Formula & Symmetry & Case & Method & Remark & Electron affinity [eV] \\
\hline
Tl$_2$HgBr$_4$(0 0 1) surface & C2/m, #12 & thickness t = 22.2 Å & HSE06 & - & 3.36 \\
InAl$_4$AsSb$_4$(11-20) surface & R3m, #160 & thickness t = 8.7 Å & MS1 & - & 4.00 \\
Ag$_2$InGaSe$_2$Te$_2$(1 0 0) surface & C2, #5 & thickness t = 12.5 Å & HSE06 & - & 4.90 \\
SrCa4O5 & C2/m & (010) surface, 5.1 Å film & PBEsol & - & 1.73 \\
LiSeAsS & Cm & (010) surface, 10.6 Å film & HSE06 & - & 4.08 \\
RbCaCl3 & R3c & (11-20) surface, 7.5 Å film & PBEsol & - & 2.05 \\
RbMgIrCl$_6$(11-20) surface & P312, #149 & thickness t = 12.5 Å & HSE06 & - & 4.69 \\
BiSb$_3$S$_3$Te$_3$ & Pm, #6 & atomically thin sheet, 2-layer stack & revTPSS & doubtful & 4.45 \\